r²SCAN predicts that the (001) surface of IrCo (Pnma) (10.3 Å film) has a work function of 4.90 eV.